DFT results

ZrFeNiAl (space group F-43m, cubic) by r2SCAN -> absorptive part of the interband relative permittivity at 0.5 eV 71, absorptive part of the interband relative permittivity at 0.75 eV 41, absorptive part of the interband relative permittivity at 1 eV 27, absorptive part of the interband relative permittivity at 1.25 eV 19, absorptive part of the interband relative permittivity at 1.5 eV 17, absorptive part of the interband relative permittivity at 2 eV 17
BaTa2As2 (space group I4/mmm, tetragonal) by r2SCAN -> absorptive part of the interband relative permittivity at 3 eV 12, absorptive part of the interband relative permittivity at 5 eV 7.8
TiNbAu4 (space group P4/mmm, tetragonal) by r2SCAN -> absorptive part of the interband relative permittivity at 0.5 eV 62, absorptive part of the interband relative permittivity at 0.75 eV 42, absorptive part of the interband relative permittivity at 1 eV 25, absorptive part of the interband relative permittivity at 1.25 eV 20, absorptive part of the interband relative permittivity at 1.5 eV 15, absorptive part of the interband relative permittivity at 2 eV 13
CeCu2Si2 (space group I4/mmm) by r2SCAN -> absorptive part of the interband relative permittivity at 3 eV 13, absorptive part of the interband relative permittivity at 5 eV 11